formula  space group  functional  result
In5AlN6  P2/m  r²SCAN  mean distance from In to its 6 nearest neighbours 2.313 Å
InGa3Al2As2Sb4  #5  r²SCAN  mean distance from In to its 6 nearest neighbours 2.993 Å; mean distance from Ga to its 6 nearest neighbours 2.896 Å